{"formula": "Zn4Ca4SiGe3", "sg": "Imm2", "xc": "r²SCAN", "mean distance from Ge to its 3 nearest neighbours [Å]": 2.455}